First-principles data

compound & symmetry & theory & result \\
\hline
NiAmAtO6 & #149 & r2SCAN+U & net magnetic moment 0.67 μB/atom \\
Tl2Cu3Br8 & #12 & r2SCAN+U+rVV10 & nearest neighbours (Cu–Br) 2.43 Å; nearest neighbours (Tl–Br) 2.76 Å \\
AgGa5 & #123 & r2SCAN meta-GGA & width of hyperbolic range 0.00 eV; mean interband ε2 from 800 to 2500 nm 72 \\
KCu2TcCl8 & #2 & HSE06 hybrid DFT & calculated band gap 0.98 eV \\
PdAu3Bi4 & #25 & r2SCAN meta-GGA & interband ε2 (3 eV) 13; interband ε2 (5 eV) 5.7 \\
MgBe2F6 & #15 & r2SCAN meta-GGA & mean Bader charge (Mg) 1.80 e; mean Bader charge (Be) 1.79 e; mean Bader charge (F) -0.90 e \\
Pd5CdP & #123 & r2SCAN meta-GGA & electrons per atom (filled shells, Pd 4d) 9.3; band centre from the Fermi level (filled shells, Pd 4d) -2.73 eV; electrons per atom (filled shells, Cd 4d) 10; band centre from the Fermi level (filled shells, Cd 4d) -8.52 eV; electrons per atom (filled shells, P 3p) 3.4; band centre from the Fermi level (filled shells, P 3p) -5.20 eV \\
Mn2Ru3Ga & #65 & r2SCAN meta-GGA & states at the Fermi level 0.70 per eV per atom \\
CaMnCuC & P4/nmm & r2SCAN meta-GGA & wavelength (dip in reflectance) 700 nm; reflectance (dip in reflectance) 48 % \\
CsAuP2S7 & #15 & HSE06 hybrid DFT & calculated least direct gap 2.48 eV; calculated band gap with spin-orbit coupling 2.44 eV; calculated least direct gap with spin-orbit coupling 2.50 eV \\
zinc pyrophosphate (Zn2P2O7) & #5 & r2SCAN meta-GGA & distance to the next valence band 0.13 eV \\
Gd3Ni6Al2 & #229 & r2SCAN meta-GGA & colour CIELAB (L*) 83; colour CIELAB (a*) -1; colour CIELAB (b*) 10; colour CIELAB (C*) 10 \\